Relaxed structures from a DFT study of Ag on Au's site at the 1/2⟨110⟩ 60° dislocation in Au (Fm-3m)

They can include metastable forms and reference structures, such as a clean host or a free molecule. Learned potentials proposed many of the starting structures, and made any amorphous part.

The defect in the dipole's cell (AgAu629), relaxed in PBEsol with the first 417 atoms held:
630
Lattice="43.9403 0 -0.7218 1.2405 28.2963 0.7132 0 0 8.6613" pbc="T T T"
Au 25.762 1.048 -0.359
Au 20.598 1.246 -0.286
Au 27.482 3.318 -0.309
Au 22.343 3.484 -0.265
Au 42.462 10.467 -0.264
Au 29.203 5.614 -0.243
Au 34.266 5.583 -0.192
Au 24.117 5.735 -0.234
Au 30.933 7.942 -0.177
Au 25.957 8.037 -0.189
Au 40.888 8.031 -0.162
Au 37.557 10.347 -0.157
Au 39.33 5.637 -0.109
Au 35.922 7.942 -0.146
Au 32.637 10.303 -0.128
Au 27.719 10.375 -0.126
Au 29.42 12.727 -0.066
Au 24.541 12.894 -0.036
Au 26.217 15.231 0.034
Au 21.354 15.452 0.074
Au 23.052 17.79 0.144
Au 24.841 20.127 0.2
Au 19.93 20.302 0.224
Au 3.418 10.666 0.269
Au 21.758 22.606 0.272
Au 23.527 24.86 0.304
Au 25.272 27.098 0.326
Au 1.867 8.208 0.388
Au 20.11 27.293 0.397
Au 0.494 5.775 0.713
Au 2.457 1.239 0.805
Au 4.097 3.591 0.917
Au 23.183 1.144 1.118
Au 7.662 1.351 1.085
Au 18.012 1.334 1.193
Au 12.848 1.4 1.218
Au 24.919 3.391 1.15
Au 19.751 3.582 1.217
Au 31.735 5.588 1.218
Au 26.666 5.664 1.198
Au 21.545 5.822 1.233
Au 5.761 5.899 1.224
Au 43.357 8.107 1.224
Au 40.011 10.398 1.245
Au 9.334 3.659 1.262
Au 14.542 3.7 1.284
Au 16.305 5.97 1.303
Au 33.429 7.931 1.283
Au 28.44 7.978 1.257
Au 38.409 7.977 1.301
Au 23.492 8.119 1.263
Au 18.646 8.322 1.307
Au 30.175 10.324 1.317
Au 35.1 10.313 1.308
Au 25.274 10.454 1.323
Au 41.872 5.698 1.374
Au 11.007 5.981 1.366
Au 9.122 8.33 1.445
Au 13.89 8.419 1.369
Au 20.42 10.669 1.357
Au 15.572 10.831 1.417
Au 26.977 12.796 1.392
Au 22.11 13.006 1.426
Au 10.721 10.801 1.496
Au 12.356 13.234 1.533
Au 17.24 13.196 1.471
Au 23.786 15.341 1.499
Au 18.917 15.545 1.533
Au 5.866 10.718 1.619
Au 7.485 13.149 1.627
Au 9.132 15.587 1.625
Au 14.023 15.634 1.564
Au 25.477 17.678 1.568
Au 20.619 17.889 1.6
Au 10.79 18.008 1.618
Au 15.715 18.008 1.606
Au 7.477 20.34 1.625
Au 12.456 20.394 1.639
Au 9.081 22.722 1.625
Au 5.604 24.982 1.56
Au 7.237 27.334 1.633
Au 4.296 8.295 1.67
Au 4.246 15.476 1.737
Au 5.88 17.917 1.686
Au 22.399 20.224 1.661
Au 17.445 20.357 1.665
Au 24.326 22.521 1.693
Au 14.144 22.739 1.703
Au 19.211 22.674 1.725
Au 26.117 24.762 1.71
Au 10.732 25.063 1.705
Au 0.971 10.565 1.813
Au 2.598 13.026 1.765
Au 20.953 24.951 1.775
Au 15.841 25.058 1.786
Au 22.688 27.201 1.808
Au 12.407 27.382 1.825
Au 17.54 27.356 1.858
Au 1.488 3.501 2.22
Au 3.093 5.848 2.314
Au 5.052 1.319 2.366
Au 25.762 1.048 2.528
Au 20.598 1.246 2.601
Au 10.262 1.38 2.627
Au 27.482 3.318 2.578
Au 22.343 3.484 2.622
Au 6.723 3.623 2.591
Au 29.203 5.614 2.644
Au 42.462 10.467 2.623
Au 15.429 1.388 2.66
Au 11.938 3.695 2.737
Au 17.148 3.66 2.698
Au 34.266 5.583 2.695
Au 24.117 5.735 2.653
Au 18.942 5.908 2.709
Au 30.933 7.942 2.711
Au 35.922 7.942 2.741
Au 25.957 8.037 2.698
Au 40.888 8.031 2.725
Au 21.054 8.219 2.725
Au 37.557 10.347 2.73
Au 39.33 5.637 2.779
Au 8.383 5.939 2.796
Au 13.651 5.997 2.784
Au 11.514 8.386 2.846
Au 16.263 8.397 2.781
Au 32.637 10.303 2.759
Au 27.719 10.375 2.761
Au 22.843 10.556 2.78
Au 17.998 10.77 2.828
Au 29.42 12.727 2.821
Au 13.146 10.839 2.897
Au 24.541 12.894 2.851
Au 19.678 13.114 2.891
Au 14.798 13.238 2.943
Au 26.217 15.231 2.922
Au 6.713 8.3 2.967
Au 8.297 10.752 2.992
Au 9.92 13.196 3.019
Au 21.354 15.452 2.961
Au 11.576 15.624 3.033
Au 16.472 15.608 2.99
Au 23.052 17.79 3.031
Au 18.173 17.963 3.049
Au 6.548 22.679 3.028
Au 4.653 27.264 2.984
Au 5.044 13.1 3.134
Au 6.69 15.538 3.118
Au 8.333 17.971 3.086
Au 13.252 18.023 3.052
Au 24.841 20.127 3.087
Au 4.998 20.283 3.091
Au 19.93 20.302 3.111
Au 9.963 20.378 3.069
Au 14.952 20.387 3.098
Au 11.613 22.74 3.112
Au 8.168 25.039 3.072
Au 3.418 10.666 3.156
Au 21.758 22.606 3.159
Au 16.676 22.719 3.165
Au 23.527 24.86 3.191
Au 18.393 25.019 3.232
Au 13.289 25.069 3.204
Au 25.272 27.098 3.213
Au 9.827 27.364 3.191
Au 1.867 8.208 3.275
Au 20.11 27.293 3.284
Au 14.975 27.384 3.3
Au 0.494 5.775 3.6
Au 2.457 1.239 3.692
Au 4.097 3.591 3.804
Au 23.183 1.144 4.005
Au 7.662 1.351 3.972
Au 24.919 3.391 4.037
Au 18.012 1.334 4.08
Au 12.848 1.4 4.105
Au 19.751 3.582 4.104
Au 9.334 3.659 4.149
Au 31.735 5.588 4.105
Au 26.666 5.664 4.085
Au 21.545 5.822 4.12
Au 5.761 5.899 4.111
Au 28.44 7.978 4.144
Au 43.357 8.107 4.111
Au 40.011 10.398 4.132
Au 14.542 3.7 4.171
Au 16.305 5.97 4.191
Au 33.429 7.931 4.17
Au 38.409 7.977 4.188
Au 23.492 8.119 4.15
Au 18.646 8.322 4.194
Au 30.175 10.324 4.204
Au 35.1 10.313 4.195
Au 25.274 10.454 4.21
Au 20.42 10.669 4.245
Au 41.872 5.698 4.261
Au 11.007 5.981 4.253
Au 9.122 8.33 4.332
Au 13.89 8.419 4.257
Au 15.572 10.831 4.304
Au 26.977 12.796 4.279
Au 22.11 13.006 4.313
Au 10.721 10.801 4.383
Au 12.356 13.234 4.42
Au 17.24 13.196 4.358
Au 23.786 15.341 4.386
Au 18.917 15.545 4.42
Au 5.604 24.982 4.447
Au 5.866 10.718 4.506
Au 7.485 13.149 4.514
Au 9.132 15.587 4.512
Au 14.023 15.634 4.451
Au 25.477 17.678 4.455
Au 20.619 17.889 4.487
Au 10.79 18.008 4.505
Au 15.715 18.008 4.493
Au 22.399 20.224 4.548
Au 7.477 20.34 4.512
Au 12.456 20.394 4.526
Au 9.081 22.722 4.512
Au 7.237 27.334 4.52
Au 4.296 8.295 4.557
Au 4.246 15.476 4.624
Au 5.88 17.917 4.573
Au 17.445 20.357 4.552
Au 24.326 22.521 4.58
Au 14.144 22.739 4.59
Au 19.211 22.674 4.612
Au 26.117 24.762 4.597
Au 10.732 25.063 4.592
Au 0.971 10.565 4.7
Au 2.598 13.026 4.652
Au 20.953 24.951 4.662
Au 15.841 25.058 4.673
Au 22.688 27.201 4.695
Au 12.407 27.382 4.712
Au 17.54 27.356 4.746
Au 1.488 3.501 5.107
Au 3.093 5.848 5.201
Au 5.052 1.319 5.253
Au 25.762 1.048 5.415
Au 20.598 1.246 5.488
Au 10.262 1.38 5.514
Au 15.429 1.388 5.547
Au 27.482 3.318 5.465
Au 22.343 3.484 5.51
Au 6.723 3.623 5.478
Au 29.203 5.614 5.531
Au 24.117 5.735 5.54
Au 42.462 10.467 5.51
Au 11.938 3.695 5.624
Au 17.148 3.66 5.586
Au 34.266 5.583 5.582
Au 18.942 5.908 5.596
Au 30.933 7.942 5.598
Au 35.922 7.942 5.628
Au 25.957 8.037 5.586
Au 40.888 8.031 5.612
Au 21.054 8.219 5.612
Au 32.637 10.303 5.647
Au 37.557 10.347 5.617
Au 27.719 10.375 5.648
Au 39.33 5.637 5.666
Au 8.383 5.94 5.683
Au 13.651 5.997 5.671
Au 11.514 8.386 5.733
Au 16.263 8.397 5.668
Au 22.843 10.556 5.667
Au 17.998 10.77 5.715
Au 29.42 12.727 5.709
Au 24.541 12.894 5.738
Au 13.145 10.839 5.784
Au 19.678 13.114 5.778
Au 14.798 13.238 5.83
Au 26.217 15.231 5.809
Au 21.354 15.452 5.848
Au 6.713 8.3 5.855
Au 8.297 10.752 5.879
Au 9.92 13.196 5.906
Au 11.576 15.624 5.92
Au 16.472 15.608 5.877
Au 23.052 17.79 5.918
Au 13.252 18.023 5.939
Au 18.173 17.963 5.936
Au 6.548 22.679 5.916
Au 4.653 27.264 5.871
Au 3.418 10.666 6.043
Au 5.044 13.1 6.021
Au 6.69 15.538 6.005
Au 8.333 17.971 5.973
Au 24.841 20.127 5.974
Au 4.998 20.283 5.978
Au 19.93 20.302 5.998
Au 9.963 20.378 5.956
Au 14.952 20.387 5.985
Au 21.758 22.606 6.046
Au 11.613 22.74 5.999
Au 8.168 25.039 5.959
Au 16.676 22.719 6.052
Au 23.527 24.86 6.078
Au 18.393 25.019 6.119
Au 13.289 25.069 6.091
Au 25.272 27.098 6.1
Au 9.827 27.364 6.078
Au 1.867 8.208 6.162
Au 20.11 27.293 6.171
Au 14.975 27.384 6.187
Au 0.494 5.775 6.487
Au 2.457 1.239 6.579
Au 4.097 3.591 6.692
Au 23.183 1.144 6.893
Au 7.662 1.351 6.859
Au 24.919 3.391 6.925
Au 18.012 1.334 6.968
Au 12.848 1.4 6.992
Au 19.751 3.582 6.991
Au 9.334 3.659 7.037
Au 31.735 5.588 6.992
Au 26.666 5.664 6.973
Au 21.545 5.822 7.007
Au 5.761 5.899 6.998
Au 28.44 7.978 7.031
Au 23.492 8.119 7.038
Au 43.357 8.107 6.999
Au 40.011 10.398 7.019
Au 14.542 3.7 7.058
Au 41.872 5.698 7.149
Au 11.007 5.981 7.14
Au 16.305 5.97 7.078
Au 33.429 7.931 7.057
Au 38.409 7.977 7.075
Au 18.646 8.322 7.081
Au 13.89 8.419 7.144
Au 30.175 10.324 7.091
Au 35.1 10.313 7.083
Au 25.274 10.454 7.098
Au 20.42 10.669 7.131
Au 9.122 8.33 7.219
Au 15.572 10.831 7.191
Au 26.977 12.796 7.167
Au 22.11 13.006 7.2
Au 17.24 13.196 7.245
Au 10.721 10.801 7.27
Au 12.356 13.234 7.307
Au 23.786 15.341 7.274
Au 18.917 15.545 7.307
Au 14.023 15.634 7.338
Au 25.477 17.678 7.343
Au 5.604 24.982 7.334
Au 4.296 8.295 7.444
Au 5.866 10.718 7.393
Au 7.485 13.149 7.402
Au 9.132 15.587 7.399
Au 20.619 17.889 7.374
Au 10.79 18.008 7.392
Au 15.715 18.008 7.38
Au 22.399 20.224 7.435
Au 7.477 20.34 7.399
Au 12.456 20.394 7.413
Au 17.445 20.357 7.439
Au 9.081 22.722 7.399
Au 7.237 27.334 7.407
Au 2.598 13.026 7.539
Au 4.246 15.476 7.511
Au 5.88 17.917 7.461
Au 24.326 22.521 7.468
Au 14.144 22.739 7.477
Au 19.211 22.674 7.499
Au 26.117 24.762 7.485
Au 20.953 24.951 7.549
Au 10.732 25.063 7.479
Au 0.971 10.565 7.586
Au 15.841 25.058 7.56
Au 22.688 27.201 7.582
Au 12.407 27.382 7.599
Au 17.54 27.356 7.633
Au 1.488 3.502 7.994
Au 5.052 1.319 8.14
Au 3.093 5.848 8.088
Au 10.262 1.38 8.401
Au 15.429 1.388 8.434
Au 6.723 3.623 8.365
Au 11.938 3.695 8.511
Au 17.148 3.66 8.472
Au 18.942 5.908 8.483
Au 21.054 8.219 8.499
Au 8.383 5.939 8.569
Au 13.651 5.997 8.558
Au 11.514 8.386 8.62
Au 16.263 8.397 8.555
Au 22.843 10.556 8.554
Au 17.998 10.77 8.602
Au 6.713 8.3 8.741
Au 13.146 10.839 8.671
Au 19.678 13.114 8.665
Au 14.798 13.238 8.717
Au 8.297 10.752 8.766
Au 9.92 13.196 8.793
Au 11.576 15.624 8.807
Au 16.472 15.608 8.764
Au 13.252 18.023 8.826
Au 18.173 17.963 8.823
Au 9.963 20.378 8.843
Au 6.548 22.679 8.802
Au 8.168 25.039 8.846
Au 4.653 27.264 8.757
Au 5.044 13.1 8.908
Au 6.69 15.538 8.892
Au 8.333 17.971 8.86
Au 4.998 20.283 8.865
Au 14.952 20.387 8.872
Au 11.613 22.74 8.886
Au 16.676 22.719 8.939
Au 18.393 25.019 9.006
Au 13.289 25.069 8.977
Au 9.827 27.364 8.965
Au 14.975 27.384 9.074
Au 30.899 0.943 -0.378
Au 36.046 0.957 -0.279
Au 32.587 3.255 -0.284
Au 44.093 12.923 -0.321
Au 37.708 3.279 -0.156
Au 39.203 12.78 -0.186
Au 40.849 15.216 -0.2
Au 42.472 17.648 -0.218
Au 41.221 1.051 -0.069
Au 34.316 12.698 -0.105
Au 35.974 15.123 -0.089
Au 37.598 17.57 -0.06
Au 42.843 3.411 -0.024
Au 31.096 15.094 -0.015
Au 32.751 17.489 0.032
Au 39.18 20.025 -0.029
Au 27.899 17.573 0.099
Au 29.639 19.94 0.147
Au 34.391 19.937 0.084
Au 32.215 22.333 0.145
Ag 37.49 22.373 0.128
Au 26.925 22.434 0.218
Au 33.94 24.625 0.186
Au 28.72 24.679 0.231
Au 39.138 24.695 0.31
Au 30.443 26.945 0.265
Au 35.611 26.94 0.289
Au 1.799 15.387 0.369
Au 40.822 27.001 0.542
Au 42.77 22.469 0.577
Au 44.382 24.81 0.69
Au 33.467 0.942 1.093
Au 28.333 0.979 1.065
Au 30.035 3.273 1.136
Au 35.144 3.259 1.212
Au 41.647 12.838 1.196
Au 43.295 15.287 1.17
Au 38.636 0.983 1.279
Au 36.799 5.597 1.295
Au 36.761 12.733 1.305
Au 38.408 15.169 1.304
Au 40.026 17.6 1.316
Au 41.595 20.025 1.278
Au 43.805 1.139 1.449
Au 40.271 3.332 1.356
Au 31.869 12.694 1.362
Au 33.536 15.089 1.396
Au 35.175 17.518 1.434
Au 28.654 15.142 1.456
Au 30.324 17.503 1.512
Au 36.774 19.993 1.49
Au 4.003 22.616 1.544
Au 2.066 27.171 1.468
Au 32.013 19.909 1.559
Au 27.253 20.022 1.619
Au 34.866 22.341 1.562
Au 29.557 22.366 1.626
Au 31.329 24.63 1.642
Au 2.53 20.205 1.711
Au 40.094 22.418 1.663
Au 36.54 24.658 1.65
Au 33.025 26.924 1.704
Au 27.858 27.006 1.734
Au 0.98 17.746 1.847
Au 38.208 26.97 1.822
Au 41.768 24.724 1.983
Au 43.413 27.072 2.107
Au 30.899 0.944 2.508
Au 36.045 0.957 2.608
Au 32.586 3.257 2.603
Au 44.093 12.923 2.566
Au 44.024 20.102 2.556
Au 37.707 3.279 2.73
Au 39.203 12.778 2.7
Au 40.848 15.215 2.687
Au 42.472 17.649 2.669
Au 41.219 1.048 2.818
Au 34.316 12.698 2.782
Au 35.973 15.123 2.798
Au 37.598 17.566 2.827
Au 42.842 3.41 2.863
Au 31.095 15.093 2.872
Au 32.75 17.486 2.919
Au 39.178 20.026 2.857
Au 1.437 22.538 2.92
Au 3.03 24.902 2.941
Au 27.899 17.573 2.986
Au 29.639 19.94 3.033
Au 34.386 19.933 2.972
Au 32.206 22.332 3.033
Au 37.481 22.38 3.004
Au 26.923 22.434 3.105
Au 33.934 24.627 3.073
Au 28.719 24.678 3.117
Au 3.428 17.845 3.199
Au 39.141 24.693 3.197
Au 30.442 26.945 3.152
Au 35.608 26.943 3.178
Au 1.8 15.388 3.256
Au 40.816 26.995 3.428
Au 42.772 22.468 3.465
Au 44.382 24.81 3.578
Au 33.464 0.945 3.979
Au 28.333 0.979 3.952
Au 30.036 3.273 4.024
Au 35.144 3.26 4.098
Au 41.647 12.837 4.083
Au 43.294 15.286 4.057
Au 38.635 0.982 4.166
Au 40.27 3.332 4.243
Au 36.799 5.597 4.182
Au 31.869 12.693 4.249
Au 36.76 12.732 4.191
Au 38.409 15.167 4.191
Au 40.026 17.604 4.203
Au 41.593 20.025 4.164
Au 43.804 1.139 4.335
Au 28.653 15.142 4.342
Au 33.536 15.088 4.284
Au 35.175 17.517 4.322
Au 30.323 17.503 4.399
Au 32.012 19.908 4.447
Au 36.774 19.991 4.376
Au 34.856 22.341 4.449
Au 4.005 22.616 4.431
Au 2.065 27.171 4.355
Au 27.253 20.022 4.506
Au 29.552 22.365 4.514
Au 31.325 24.631 4.53
Au 36.533 24.66 4.541
Au 2.531 20.204 4.598
Au 40.102 22.419 4.558
Au 33.023 26.925 4.592
Au 27.859 27.006 4.621
Au 0.98 17.745 4.734
Au 38.207 26.967 4.709
Au 41.767 24.723 4.871
Au 43.412 27.071 4.995
Au 30.899 0.944 5.397
Au 44.024 20.101 5.442
Au 36.045 0.957 5.494
Au 32.587 3.256 5.491
Au 44.092 12.923 5.453
Au 37.707 3.279 5.617
Au 39.202 12.778 5.588
Au 40.848 15.215 5.573
Au 42.472 17.648 5.555
Au 41.218 1.048 5.705
Au 42.842 3.41 5.749
Au 34.316 12.697 5.67
Au 35.974 15.122 5.685
Au 37.598 17.565 5.713
Au 39.178 20.026 5.749
Au 31.095 15.093 5.76
Au 32.75 17.486 5.807
Au 1.441 22.538 5.806
Au 3.031 24.902 5.828
Au 27.899 17.573 5.873
Au 29.639 19.94 5.922
Au 34.386 19.932 5.859
Au 32.205 22.332 5.918
Au 37.482 22.38 5.906
Au 26.922 22.434 5.993
Au 33.932 24.628 5.96
Au 28.719 24.678 6.005
Au 30.442 26.945 6.04
Au 1.799 15.387 6.143
Au 3.428 17.844 6.086
Au 39.139 24.692 6.09
Au 35.607 26.945 6.061
Au 40.815 26.995 6.316
Au 42.779 22.469 6.351
Au 44.383 24.811 6.465
Au 28.333 0.979 6.839
Au 33.467 0.941 6.867
Au 30.035 3.273 6.911
Au 43.294 15.286 6.944
Au 35.144 3.259 6.986
Au 41.647 12.838 6.97
Au 38.634 0.983 7.052
Au 40.271 3.332 7.13
Au 36.798 5.597 7.069
Au 31.869 12.694 7.137
Au 36.761 12.731 7.079
Au 38.409 15.169 7.079
Au 40.027 17.6 7.089
Au 41.596 20.024 7.05
Au 43.806 1.14 7.222
Au 28.654 15.143 7.23
Au 33.536 15.089 7.17
Au 35.175 17.516 7.209
Au 2.066 27.171 7.242
Au 30.323 17.503 7.286
Au 32.013 19.909 7.335
Au 36.776 19.993 7.263
Au 34.864 22.341 7.334
Au 4.004 22.616 7.319
Au 27.253 20.021 7.394
Au 29.556 22.365 7.401
Au 40.104 22.419 7.444
Au 31.328 24.63 7.417
Au 36.537 24.655 7.431
Au 2.531 20.204 7.485
Au 33.025 26.924 7.48
Au 27.858 27.006 7.508
Au 0.979 17.745 7.621
Au 38.205 26.969 7.597
Au 41.769 24.725 7.759
Au 43.414 27.073 7.881
Au 44.023 20.102 8.33
Au 1.438 22.538 8.694
Au 3.03 24.902 8.715
Au 3.428 17.845 8.973
